Formula; Symmetry; System; Theory; Remark; Mean electron effective mass [electron masses]
rutile MgF2; P42/mnm; +0.8% uniaxial deformation along [110]; r2SCAN; -; 0.53
LaLuTaNbO8; P2; -2% (010) biaxial strain; PBEsol; -; 2.14
CuAlCl4; P2/m; +2.4% uniaxial deformation along [100]; PBE+D4; -; 0.48
Ge3Si3N8; Cc; +2% (001) biaxial strain; GLLB-SC; -; 0.36
Sc2TaNbO8; P2; [100] axis strained by +2.4%, remaining dimensions unchanged; TPSS; -; 1.96
SnGeSi2O8; Imm2; +1.5% uniaxial deformation along [010]; optB88-vdW; -; 0.28
TiSiC2; P63mc; -3% (0001) biaxial strain; PBEsol; -; 0.32
ScAlN2; P4/mmm; +3% shear deformation between [100] and [001]; PBEsol; -; 0.20
Sr3SnTi2O9; P4/mmm; -; PBE; -; 0.65
KLiS2; P63/mmc; -; PBEsol; -; 0.75
WMoS4; R3m; -1.2% (0001) biaxial strain; PBE+D3(BJ); -; 0.53
WMoSe2Te2; P-6m2; -; PBE+rVV10L; -; 0.47
Ba2YInSe5; Cmc21; (001)-plane biaxial strain: +1%, cell clamped out of plane; r2SCAN; -; 0.25
LaScB2Se6; R-3; on the lattice of LaScB2S6; SCAN; -; 0.88
MoSeTe; P63mc; -; optB88-vdW; doubtful; 0.65
InGa2AlO6; R3; -; PBE; -; 0.24
TiSi2GeO8; P-1; pressurized to 4 GPa; GLLB-SC; doubtful; 2.15
Au2H2PCl; Pm; -; PBEsol+D3(BJ); -; 0.24
SnGe2SiO8; Pm; -3% uniaxial deformation along [010]; PBEsol; -; 0.28
Mg2GeSiO6; R3; (0001)-plane biaxial strain: -3.6%, cell clamped out of plane; r²SCAN+D3(BJ); -; 0.46
Si2GeN4; P21/m; -2% uniaxial strain along [100]; LDA; doubtful; 0.45
AlNO4; P21; -; PBE; -; 0.57
Mg4Zn3O7; R-3m; -1.5% uniaxial strain along [1-100]; PBEsol; -; 0.34
Li2BiNbO6; Amm2; [010] axis strained by +3%, remaining dimensions unchanged; PBE; doubtful; 0.66